At the a collision-limit estimate on PBE0-D3(BJ) level, the gas-phase reaction ScCp2(NiPr2) → ScCp2 + NiPr2 (remark: not checked against measurements) shows a log10 of an upper bound on the high-pressure rate constant in s⁻¹ (200 °C) of -9.9, a log10 of an upper bound on the high-pressure rate constant in s⁻¹ (300 °C) of -4.5 and a log10 of an upper bound on the high-pressure rate constant in s⁻¹ (400 °C) of -0.7. According to a collision-limit estimate on r2SCAN-D4//PBE0-D3(BJ), the gas-phase reaction P(iPr)Cl2 → PCl2 + iPr (remark: not checked against measurements) has a log10 of an upper bound on the high-pressure rate constant in s⁻¹ (200 °C) of -7.1, a log10 of an upper bound on the high-pressure rate constant in s⁻¹ (300 °C) of -2.4 and a log10 of an upper bound on the high-pressure rate constant in s⁻¹ (400 °C) of 0.8.